Computed values

With hybrid DFT (HSE06), we obtain for HfAuAl in P-62m, hexagonal a computed band gap of 0.00 eV.